First-principles data

Q: What does r²SCAN+rVV10 give for IrBi4 in I41/a?
A: The minimum Ir–Bi interatomic distance is 2.87 Å.

Q: What does DFT (r2SCAN) give for KFeInH6 in P312?
A: The minimum Fe–H interatomic distance is 1.57 Å, the minimum In–H interatomic distance is 2.06 Å and the minimum K–H interatomic distance is 2.52 Å.

Task: estimate the r²SCAN+rVV10 result for MgICl in C2/m.
Answer: minimum Mg–Cl interatomic distance 2.49 Å and minimum Mg–I interatomic distance 2.88 Å

Q: What does DFT (r2SCAN) give for SrNi2Si2N in I4/mmm?
A: The minimum Si–N interatomic distance is 1.73 Å, the minimum Ni–Si interatomic distance is 2.27 Å and the minimum Sr–N interatomic distance is 2.71 Å.

Q: What does r²SCAN+U give for NaFe3Al6Si6O21(BO3)3F in R3m?
A: The minimum B–O interatomic distance is 1.37 Å, the minimum Si–O interatomic distance is 1.61 Å, the minimum Al–O interatomic distance is 1.88 Å, the minimum Fe–O interatomic distance is 1.90 Å, the minimum Fe–F interatomic distance is 2.20 Å and the minimum Na–O interatomic distance is 2.55 Å.

Q: What does DFT (r2SCAN) give for Rb2Pu3VO12 in P1?
A: The minimum V–O interatomic distance is 1.67 Å, the minimum Pu–O interatomic distance is 1.84 Å and the minimum Rb–O interatomic distance is 2.82 Å.

Task: estimate the DFT (r2SCAN) result for Cu3GeBr2F6 in C2/m.
Answer: minimum Ge–F interatomic distance 1.81 Å, minimum Cu–F interatomic distance 2.24 Å and minimum Cu–Br interatomic distance 2.34 Å

Q: What does r²SCAN+rVV10 give for Hg3In2Se5S in R3?
A: The minimum In–S interatomic distance is 2.49 Å, the minimum Hg–Se interatomic distance is 2.57 Å and the minimum In–Se interatomic distance is 2.59 Å.

Q: What does r²SCAN+U give for Li5Fe3O2F10 in P1?
A: The minimum Fe–O interatomic distance is 1.83 Å, the minimum Li–F interatomic distance is 1.85 Å, the minimum Fe–F interatomic distance is 1.88 Å and the minimum Li–O interatomic distance is 1.93 Å.

Q: What does DFT (r2SCAN) give for Ba2Pd6SiB in R-3m?
A: The minimum Pd–B interatomic distance is 2.17 Å, the minimum Pd–Si interatomic distance is 2.52 Å and the minimum Ba–Pd interatomic distance is 3.20 Å.

Task: estimate the DFT (r2SCAN) result for LiBa2AlSi2 in Ibam.
Answer: minimum Al–Si interatomic distance 2.62 Å, minimum Li–Si interatomic distance 2.78 Å and minimum Li–Ba interatomic distance 3.33 Å

Task: estimate the DFT (r2SCAN) result for Sc3CuAl3Sn2 in P-62m.
Answer: minimum Cu–Al interatomic distance 2.57 Å, minimum Sc–Cu interatomic distance 2.71 Å and minimum Al–Sn interatomic distance 2.81 Å